At the PBE level, Gd2NaBS5 [No. 140] shows an average volume per atom of 20.1 Å³ per atom.

According to r²SCAN+rVV10, Os3ReSi3As [No. 146] has an average volume per atom of 14.0 Å³ per atom.

According to PBE, FeAg2O4 [No. 70] has an average volume per atom of 14.1 Å³ per atom.

At the r2SCAN level, Mn2FeH5 [I4mm] shows an average volume per atom of 7.5 Å³ per atom.

At the r2SCAN level, ZnLuSi [No. 187] shows an average volume per atom of 18.4 Å³ per atom.

At the r2SCAN level, AuAgLa [No. 12] shows an average volume per atom of 24.0 Å³ per atom.

According to r2SCAN, LaScB2O6 [No. 167] has an average volume per atom of 11.8 Å³ per atom.

According to r2SCAN, MnTcP [No. 62] has an average volume per atom of 13.9 Å³ per atom.